Computed values

According to PBEsol, B-site Cl (ClB) (8-fold site) in orthorhombic CaW2B6 in Immm (1/18 substitution) has a mean density of states in a window of roughly ±0.4 eV centred on EF of 0.261 states/eV per atom.
According to PBEsol, a neutral Cu vacancy (site 1 of 3) in ZrCu7Al5 in C2 (26-atom cell) has a mean density of states in a window of roughly ±0.4 eV centred on EF of 0.340 states/eV per atom.
At the PBEsol level, In4GaAs5 in I4/m shows a mean density of states in a window of roughly ±0.4 eV centred on EF of 0.505 states/eV per atom.
According to HISS, a neutral native As interstitial (As_i) in tetragonal La2Ir4CuAs3 in P-4m2 (30 atoms/cell) has a mean density of states in a window of roughly ±0.4 eV centred on EF of 0.288 states/eV per atom.
According to PBEsol, a neutral native Ba interstitial (Ba_i) in monoclinic Li4Ba3Bi4 in C2/m (33 atoms/cell) has a mean density of states in a window of roughly ±0.4 eV centred on EF of 0.130 states/eV per atom.
According to rev-vdW-DF2, a neutral Zr-on-Hf antisite (next to 6 N) in Hf2Zr3C2N3 in Cm (30-atom cell) has a mean density of states in a window of roughly ±0.4 eV centred on EF of 0.231 states/eV per atom.
At the HSE06 level, W substituting for Ti in Ti2CGe in R-3m (1 in 14) shows a mean density of states in a window of roughly ±0.4 eV centred on EF of 0.412 states/eV per atom.
At the PBEsol level, a neutral vacancy on the In sublattice (VIn) (4-fold site) in cubic Ni3In7 in Im-3m (40 atoms/cell) shows a mean density of states in a window of roughly ±0.4 eV centred on EF of 0.379 states/eV per atom.
At the r2SCAN+SOC level, a neutral vacancy on the Sb sublattice (VSb) (next to 4 In) in rhombohedral ordered In0.75Ga0.25P0.25Sb0.75 in R3m (32 atoms/cell) shows a mean density of states in a window of roughly ±0.4 eV centred on EF of 0.136 states/eV per atom.
At the PBEsol level, a neutral native Bi interstitial (Bi_i) in cubic Mg4Bi3 in I-43d (28 atoms/cell) shows a mean density of states in a window of roughly ±0.4 eV centred on EF of 0.361 states/eV per atom.
At the r2SCAN level, Fe-site Cr (CrFe) in tetragonal FePt2Zn in P4/mmm (1/8 substitution) shows a mean density of states in a window of roughly ±0.4 eV centred on EF of 0.464 states/eV per atom, a spin polarisation in the vicinity of the Fermi level of -27.49 %, a total spin moment per cell of 29.28 Bohr magnetons and a maximum atom-resolved spin moment of 3.382 Bohr magnetons.
At the v2-sregTM level, vanadium-site Ti (Ti_V) (site 3 of 3) in rhombohedral Hf2Ta2V3C7 in R3m (11.1% Ti doping) shows a mean density of states in a window of roughly ±0.4 eV centred on EF of 0.366 states/eV per atom.
According to PBEsol, neutral antisite In on the Mg sublattice (InMg) (site 3 of 5) in tetragonal ordered Mg3In0.75Ga0.25 in P4/mmm (32 atoms/cell) has a mean density of states in a window of roughly ±0.4 eV centred on EF of 0.398 states/eV per atom.
According to HSE03, cubic Li2PtAl in F-43m (remark: doubtful) has a mean density of states in a window of roughly ±0.4 eV centred on EF of 0.322 states/eV per atom.
At the HSE06 level, a neutral vacancy on the Pt sublattice (VPt) in cubic Pt3In8Ga in Pm-3m (24 atoms/cell) shows a mean density of states in a window of roughly ±0.4 eV centred on EF of 0.303 states/eV per atom.
According to r2SCAN, tetragonal Zr2NbSi2 in P4/mbm has a mean density of states in a window of roughly ±0.4 eV centred on EF of 0.462 states/eV per atom.
According to r2SCAN-L, Zn substituting for Ni in ScNi2Al3 in P63/mmc (1 in 16) has a mean density of states in a window of roughly ±0.4 eV centred on EF of 0.422 states/eV per atom.
At the HSEsol level, Al-site Sn (SnAl) in tetragonal LaRhAl4Si2 in P4/mmm (1/16 substitution) shows a mean density of states in a window of roughly ±0.4 eV centred on EF of 0.236 states/eV per atom.
At the OFR2 level, neutral antisite Sc on the Pt sublattice (ScPt) in tetragonal Sc3Pt2Au in P4/mmm (24 atoms/cell) (remark: doubtful: the average over energy may be far from the value at the Fermi level itself, and can even change the other way) shows a mean density of states in a window of roughly ±0.4 eV centred on EF of 0.693 states/eV per atom.
At the vdW-DF2 level, Ni-site Co (CoNi) (site 2 of 3) in rhombohedral PdNi6 in R-3m (16.7% Co doping) shows a mean density of states in a window of roughly ±0.4 eV centred on EF of 1.405 states/eV per atom, a spin polarisation in the vicinity of the Fermi level of -57.78 %, a total spin moment per cell of 4.829 Bohr magnetons and a maximum atom-resolved spin moment of 1.629 Bohr magnetons.
At the LDA level, tetragonal dinickel boride in I4/mcm shows a mean density of states in a window of roughly ±0.4 eV centred on EF of 0.658 states/eV per atom.
According to r2SCAN+rVV10, neutral antisite Ti on the Nb sublattice (TiNb) in orthorhombic Ti2NbCo3 in Imma (24 atoms/cell) has a mean density of states in a window of roughly ±0.4 eV centred on EF of 0.761 states/eV per atom.
According to PBEsol, Pd substituting for Al in MnAl12 in Im-3 (1 in 24) has a mean density of states in a window of roughly ±0.4 eV centred on EF of 0.385 states/eV per atom.
At the BLYP level, monoclinic ordered HfTa1.5Nb1.5C4 in C2/m shows a mean density of states in a window of roughly ±0.4 eV centred on EF of 0.331 states/eV per atom.